First-principles data

r2SCAN+D3(BJ)-ATM+SOC gives fergusonite lanthanum niobate (C2/c, no. 15) (remark: doubtful) an electron effective mass of 1.30 m_e.
MS0 predicts that α-mercury sulfide ([1-100], [11-20] shear strain component = +3%) has an electron effective mass of 0.72 m_e. As measured, unstrained HgS (zinc blende, F-43m) has an electron mass of 0.05 m_e.
r2SCAN predicts that orthorhombic Ag2InF5 (Cmcm, no. 63) has an electron effective mass of 0.51 m_e.
rev-vdW-DF2 gives hexagonal Ge2Bi2Te5 (-2.4% biaxial strain parallel to (0001)) an electron effective mass of 0.14 m_e.
HLE16 predicts that Sr2GeO4 (Ama2) has an electron effective mass of 0.56 m_e.
MS-PBEl predicts that tetragonal K2TiWN4 (I-4, no. 82) has an electron effective mass of 0.68 m_e.
HSE06 gives orthorhombic Li2HgGeS2Se2 (Fmm2, no. 42) an electron effective mass of 0.20 m_e.
r2SCAN gives hexagonal SnSSe (P63mc, no. 186) an electron effective mass of 0.34 m_e.
AM05 predicts that trigonal HgZn5S5Se (P3m1, no. 156) has an electron effective mass of 0.14 m_e.
PBEsol predicts that In2AlGaSe4 (P1) has an electron effective mass of 0.18 m_e.
TASK predicts that orthorhombic AlIn3N4 (Amm2, no. 38) has an electron effective mass of 0.15 m_e.
r2SCAN+D3(BJ) gives C2N2Se (Cmce) an electron effective mass of 1.29 m_e.